[r2SCAN] Ir2RuZr (#123): C13 = 218.6 GPa, C33 = 398.9 GPa, C44 = 185.8 GPa, Poisson's ratio (Voigt–Reuss–Hill average) = 0.291, polycrystalline longitudinal elastic wave velocity v_l = 5.400 km/s, v_t (polycrystal) = 2.932 km/s
[PBEsol] Co4FeMn5 (#123): C13 = 183.5 GPa, C33 = 328.2 GPa, C44 = 154.3 GPa, maximum local spin moment = 2.735 μB, Poisson's ratio (Voigt–Reuss–Hill average) = 0.290, polycrystalline longitudinal elastic wave velocity v_l = 6.687 km/s
[PBEsol] Co2CrMoTi4 (#123): C13 = 121.4 GPa, C33 = 306.4 GPa, C44 = 63.98 GPa, maximum local spin moment = 0.256 μB, Poisson's ratio (Voigt–Reuss–Hill average) = 0.344, polycrystalline longitudinal elastic wave velocity v_l = 6.208 km/s
[r2SCAN] ordered Cd0.75Mg0.25Se (#160): C13 = 35.42 GPa, C33 = 81.65 GPa, C44 = 13.65 GPa, Poisson's ratio (Voigt–Reuss–Hill average) = 0.360, polycrystalline longitudinal elastic wave velocity v_l = 3.797 km/s, v_t (polycrystal) = 1.778 km/s
[LDA] CoMnSi2Ti (#119): C13 = 165.9 GPa, C33 = 280.3 GPa, C44 = 76.75 GPa, maximum local spin moment = 1.508 μB, magnetocrystalline anisotropy energy (MAE, easy axis positive) = 0.027 meV atom⁻¹, MAE per unit volume (positive for easy-axis anisotropy) = 0.345 MJ/m³
[PBEsol] Ga4MnRu3 (#123), using the MnFe3Ga4 cell parameters: C13 = 275.5 GPa, C33 = 431.7 GPa, C44 = 178.0 GPa, maximum local spin moment = 2.004 μB, Poisson's ratio (Voigt–Reuss–Hill average) = 0.319, polycrystalline longitudinal elastic wave velocity v_l = 6.735 km/s
[LDA] AuBaFSe (#129): C13 = 68.44 GPa, C33 = 86.97 GPa, C44 = 18.93 GPa, Poisson's ratio (Voigt–Reuss–Hill average) = 0.370, polycrystalline longitudinal elastic wave velocity v_l = 3.564 km/s, v_t (polycrystal) = 1.621 km/s
[r2SCAN] EuAgAl3 (I4mm): C13 = 55.82 GPa, C33 = 103.1 GPa, C44 = 45.35 GPa, maximum local spin moment = 6.786 μB, Poisson's ratio (Voigt–Reuss–Hill average) = 0.263, polycrystalline longitudinal elastic wave velocity v_l = 4.731 km/s